{"compound": "t-Se", "system": "+1.5% uniaxial strain parallel to [11-20]", "method": "vdW-DF2", "remark": "without LO-TO splitting", "highest phonon wavenumber at q = 0 (without LO–TO splitting) [1/cm]": 191, "experimental value": "unstrained Se (trigonal, P3121): highest zone-centre phonon = 237 cm⁻¹ (A1 Raman)"}
{"compound": "TiC", "space_group": "P6₃/mmc", "system": "pressurized to 8 GPa", "method": "r²SCAN", "volume change [%]": -3.112}
{"compound": "TaNbN", "space_group": "P4/nmm", "method": "LDA", "DOS within ~0.2 eV of EF [states/eV per atom]": 0.581}
{"compound": "Ga7AlSe5S3", "space_group": "P3m1", "system": "at 2 GPa", "method": "rev-vdW-DF2", "volume per atom [Å³/atom]": 22.5}